DFT results

WC predicts that BeZnSe$_{2}$ (space group No. 115) has a calculated energy gap of 2.24 eV.
HSE06+D3 predicts that YSeI (space group No. 59) has a calculated energy gap of 3.18 eV.
GW (G₀W₀@HSE06) gives ScInSe2 (space group P63/mmc) a calculated energy gap of 0.56 eV.
r2SCAN meta-GGA predicts that Cd3Zn2Sn (space group P4/mmm) has a calculated energy gap of 0.00 eV.